DFT results

- BaMg$_2$Au (001) surface [Cmcm, orthorhombic], thickness t = 12.6 Å: DFT-HSE06 WF 3.10 eV